crystal & case & theory & remark & result \\
\hline
otherwise hydrogen-terminated Ge(001) 2x1 surface & reaction PH2* + H* → PH* + H2(g) (elimination from an adsorbed fragment; the group's H leaves with the other site's H) at neighbouring atoms of two dimers in one row (Ge-PH2 and Ge-H), 2.56 nm² cell & transition-state theory on r2SCAN+rVV10 & not checked against measurements; a spin crossing wasn't calculated & log10 k (k in s⁻¹) at 300 °C -2.9; log10 k (k in s⁻¹) at 400 °C -0.2; log10 k (k in s⁻¹) at 500 °C 1.8 \\
(101)-oriented alpha-cristobalite SiO$_{2}$ with a silanol number of 4.9 OH/nm2 (all single silanols) & reaction Al-O-H* + ZrCl4 → Al-O-ZrCl3* + HCl (next cycle's ligand exchange; following O-H* + AlMe3 → O-AlMe2* + CH4 and then O-AlMe2* + H2O → O-AlMe(OH)* + CH4 and then O-AlMe(OH)* + H2O → O-Al(OH)2* + CH4; the grafted Al is bonded to one O and one OH of the surface), 1.63 nm² cell & transition-state theory on HSE06-D3(BJ)//r2SCAN+rVV10 & r2SCAN+rVV10 missed its lab check on barriers; the products lie above the transition state; the starting surface has a lower form & log10 surface reaction rate constant (s⁻¹, from the adsorbed state, 100 °C) 0.4; log10 surface reaction rate constant (s⁻¹, from the adsorbed state, 200 °C) 3.0; log10 surface reaction rate constant (s⁻¹, from the adsorbed state, 300 °C) 4.8; log10 surface reaction rate constant (s⁻¹, from the adsorbed state, 400 °C) 6.0 \\
NH$_{2}$/NH-terminated β-Si$_{3}$N$_{4}$(0001) (6.0 NH$_{2}$ nm⁻², 6.0 NH nm⁻²) & reaction N-SiCl3* + NH2 → N-SiCl2(NH2)* + Cl (ligand's substitution by a radical; following N-H* + SiCl4 → N-SiCl3* + HCl; the grafted Si is bonded to one NH of the surface), 1.50 nm² cell & transition-state theory on HSE06-D3(BJ)//r2SCAN+rVV10 & not checked against measurements; its electronic state is in doubt & log₁₀ of the first-order rate constant for crossing the barrier from the start of the path, in s⁻¹, at 300 °C 7.7; log₁₀ of the first-order rate constant for crossing the barrier from the start of the path, in s⁻¹, at 400 °C 8.2 \\
otherwise hydrogen-covered (110) surface of silicon & reaction Ga(CH3)2* + H* → GaCH3* + CH4(g) (elimination from an adsorbed fragment; the group's CH3 leaves with the other site's H, and its Ga atom bonds to that site) at two bonded surface atoms (Si-Ga(CH3)2 and Si-H), 1.25 nm² cell & transition-state theory on HSE06-D3(BJ)//r2SCAN+rVV10 with a CCSD(T) cluster correction & not checked against measurements & log₁₀ k at 400 °C (barrier crossing, k in s⁻¹) -4.4; log₁₀ k at 600 °C (barrier crossing, k in s⁻¹) -0.4; log₁₀ k at 800 °C (barrier crossing, k in s⁻¹) 2.1; log₁₀ k at 1000 °C (barrier crossing, k in s⁻¹) 3.8 \\
otherwise bare Si$_{0.5}$Ge$_{0.5}$(001)-2×1 surface, biaxially strained by −2.0% to match the in-plane lattice of Si & reaction NH* → N* + H* (decomposition of an adsorbed fragment; the group's H moves to a surface Ge atom that is bonded to its site) bridging neighbouring atoms of two dimers in one row (Si and Si), 2.36 nm² cell & transition-state theory on RPBE//r2SCAN+rVV10 & r2SCAN+rVV10 missed its lab check on barriers; one random arrangement of the alloy; the surface rearranged as it relaxed & log10 k (k in s⁻¹) at 400 °C -1.2; log10 k (k in s⁻¹) at 600 °C 2.1; log10 k (k in s⁻¹) at 800 °C 4.2; log10 k (k in s⁻¹) at 1000 °C 5.6 \\
hydroxylated α-Al$_{2}$O$_{3}$(0001) surface (15.3 bridging OH nm⁻²) & reaction O-H* + (O)2MoCl3* → (O)3MoCl2* + HCl (later ligand exchange; following O-H* + MoCl5 → O-MoCl4* + HCl and then O-H* + O-MoCl4* → (O)2MoCl3* + HCl; the grafted Mo is bonded to two O and one OH of the surface), 1.37 nm² cell & transition-state theory on RPBE//r2SCAN+rVV10 & r2SCAN+rVV10 missed its lab check on barriers; a higher saddle may lie on the way & log10 k (k in s⁻¹) at 100 °C 5.7; log10 k (k in s⁻¹) at 200 °C 7.1; log10 k (k in s⁻¹) at 300 °C 8.0; log10 k (k in s⁻¹) at 400 °C 8.7 \\
hydroxylated monoclinic HfO$_{2}$($\bar{1}$11) surface with terminal and bridging OH densities of 2.3 and 2.3 nm⁻², respectively & reaction O-H* + CoCp(CO)2 → O-Co(CO)2* + CpH (first ligand exchange), 1.31 nm² cell & transition-state theory on HSE06-D3(BJ)//r2SCAN+rVV10 & r2SCAN+rVV10 missed its lab check on barriers; a spin crossing wasn't calculated; its electronic state is in doubt; the barrier may be largely the molecule's release from another site; the products lie above the transition state; this method's largest rise lies between other states & log10 k$_{ads}$→TS (k in s⁻¹) at 100 °C -1.3; log10 k$_{ads}$→TS (k in s⁻¹) at 200 °C 1.8; log10 k$_{ads}$→TS (k in s⁻¹) at 300 °C 3.9; log10 k$_{ads}$→TS (k in s⁻¹) at 400 °C 5.3 \\
(0001) surface of InN, hydrogen-terminated away from the reaction site & reaction SiH3* + H* → SiH4(g) (recombinative desorption) at two neighbouring top atoms (In-SiH3 and In-H), H on three top atoms in four, 1.30 nm² cell & transition-state theory on rev-vdW-DF2//r2SCAN+rVV10 & r2SCAN+rVV10 missed its lab check on barriers; its electronic state is in doubt & log10 k (k in s⁻¹) at 400 °C 4.7; log10 k (k in s⁻¹) at 550 °C 6.1; log10 k (k in s⁻¹) at 700 °C 7.1 \\